Computed values

Crystal & Symmetry & Case & Theory & Remark & Result & measured \\
\hline
orthorhombic B$_5$N$_2$As$_3$ & Imm2 & - & r2SCAN & - & theoretical minimum direct band gap 0.367 eV & - \\
tetragonal TiMo$_2$Cr & P4/mmm & - & MACE-MPA-0 (machine-learned potential) & - & G$_H$ 74.25 GPa; Young's modulus E in the Hill approximation 201.5 GPa; second-order elastic constant C$_{11}$ 372.4 GPa; second-order elastic constant C$_{12}$ 152.9 GPa; second-order elastic constant C$_{13}$ 166.5 GPa; second-order elastic constant C$_{33}$ 400.7 GPa & - \\
tetragonal Cu$_2$GaBSe$_4$ & I-4 & - & SevenNet-l3i5+D3(BJ) (machine-learned potential) & - & B$_0$ 70 GPa & - \\
tetragonal ZnYSn$_2$ & P4/mmm & - & HSEsol & without LO-TO splitting & highest optical phonon frequency at Γ 194 cm^-1 & - \\
Pt2Mo-type MoNi$_2$ & Immm & - & WC & - & average volume per atom 12 Å³/atom & - \\
tetragonal Cd$_4$Cu & I4/mmm & - & r2SCAN & without LO-TO splitting & highest optical phonon frequency at Γ 151 cm^-1 & - \\
cubic KTaO$_3$ & - & +3.6% [110]/[001] shear strain & HSE06+BSE & - & n$_{BSE}$(589 nm) 2.376 & unstrained KTaO3 (cubic perovskite, Pm-3m): refractive index = 2.24 (at 633 nm, 298 K) \\
monoclinic Rb$_2$Li$_2$Cd$_2$Se$_3$S & C2 & - & HISS+SOC & - & theoretical minimum direct band gap 2.887 eV & - \\
VS2 & R-3m & on the lattice of NbS2 & r2SCAN & - & total magnetic moment per atom 0.3 Bohr magnetons per atom & - \\
K5AuO2S & P4/mmm & - & HSE03+SOC & - & theoretical energy gap 2.3 eV & - \\
monoclinic Au$_2$P$_2$SeS$_3$ & Cm & - & rVV10 & - & DOS within ~0.4 eV of E$_F$ 0.145 states/eV per atom; highest Γ-point phonon frequency of the simulation cell 512.4 cm^-1 & - \\
vacancy-ordered double perovskite Rb$_2$PtBr$_6$ & - & - & HSE06@PBE & - & theoretical minimum direct band gap 2.162 eV & - \\